Formula	Symmetry	System	Method	Result
ferroelectric orthorhombic HfO2	-	-	PBEsol	orientationally averaged effective hole mass (harmonic average) 1.918 m0
AlBN2	R3m	+1% isotropic strain within the (0001) plane	HSE06@PBE	calculated minimum vertical band gap 5.394 eV
GeSi2O6	C222	+0.5% uniaxial strain along [100]	r2SCAN	V/N 15 Å^3/atom
gadolinium tungsten carbide (Gd3WC7)	Cmcm	-	PBE+U	net spin moment 2.0 μ_B/atom